With PET-OMat-S (machine-learned potential), we obtain for VTiBa₂O₆ (space group P4/mmm, No. 123) a highest zone-centre vibration of the computed cell of 617.7 cm⁻¹.
With DFT (PBEsol), we obtain for a 2D form of Pt₂SSe₃ (remark: doubtful) an ionization potential of 5.94 eV.
Calculations on a neutral Cu vacancy in CoPt2Cu (space group Pmmm) (32-atom cell) with DFT (PBEsol) yield a mean outward shift of the defect site's first shell of neighbours of -0.026 Å and a largest shift of a host atom of 0.039 Å.
With PET-MAD-S 1.6 (machine-learned potential), we obtain for a NbSiC₂(112̄0) slab (space group R3m, No. 160) (8.0 Å thick film) a surface energy of 2.07 J/m2.
Calculations on a B2 FeCo(1 1 0) slab (space group Pm3̄m, No. 221) (8.0 Å thick film) with DFT (PBE) yield a magnetic moment of 2.25 μB/atom.
Calculations on a 2D form of MoTiTe₂Se₂ with DFT (LDA) (remark: doubtful: it includes the strain energy of another functional's geometry) yield an energy of mixing from TiMoSe4 and TiMoTe4 as such sheets of -12.35 meV/atom.
As measured, undoped MnO (Fm-3m) has a band gap of 3.6 eV (298 K). With LAK, we obtain for Cl substituting for O in MnO (space group R-3m) (1 in 14) a calculated widest gap near the Fermi level of 1.975 eV and a calculated gap between filled and empty levels of 0.000 eV.
Calculations on a neutral Sb-on-Al antisite defect (SbAl) (site 2 of 3) in Al₃In₂AsSb₄ (space group Cm, No. 8) (supercell size: 30 atoms) with PBEsol+D3 (remark: doubtful) yield a net spin moment of the cell of 0.186 μB and a largest spin moment on one atom of 0.032 μB.